Calculated properties

formula & space group & theory & remark & result \\
\hline
Ni21B6Sb2 & Fm-3m & r2SCAN & - & maximum local magnetic moment 0.55 μ_B; magnetisation μ_0M 0.06 T; unsigned degree of spin polarisation at E_F 24 %; E(lowest non-FM order) − E(FM) 17 meV per magnetic atom \\
C-type gadolinia & - & r2SCAN & the magnetic order is undecided & maximum local magnetic moment 6.86 μ_B; magnetisation μ_0M 0.00 T; E(lowest non-FM order) − E(FM) -5 meV per magnetic atom \\